Simulation summary

Formula & Space group & System & Functional & Remark & Result \\
\hline
Nb7Mo & I4/mmm & - & PET-MAD-S 1.6 (machine-learned potential) & - & Voigt–Reuss–Hill shear modulus 20.15 GPa; aggregate Young's modulus Y (VRH) 57.10 GPa; C11 140.9 GPa; C12 113.5 GPa; C13 91.72 GPa; C33 158.9 GPa \\
ZnAl2Te4 & P4/nbm & - & DFT-PBEsol & - & cell volume per atom 27.9 Å^3/atom \\
MnHgS2 & P3m1 & on the lattice of CdHgS2 & HISS & - & magnetic moment per atom 1.25 μB per atom \\
Ba2CN2Br2 & C2/m & -1.5% biaxial strain in the (001) plane, other dimensions held & r²SCAN+D4 & without LO-TO splitting & ω_max(Γ) 2019 cm^-1 \\
ordered HgTe0.25Se0.75 & Pm & - & r²SCAN+D3(BJ) & - & cell volume per atom 29.1 Å^3/atom \\
ordered Sr2Zn0.5Cd0.5Bi2 & Cm & - & DFT-HSE06 & - & formation energy per atom -0.83 eV/atom \\
ordered BaMgAl2.5Ga0.5 & C222 & - & DFT-r2SCAN & - & cell volume per atom 25.0 Å^3/atom \\
KAgAsCl6 & C2 & - & DFT-r2SCAN & without LO-TO splitting & ω_max(Γ) 299 cm^-1 \\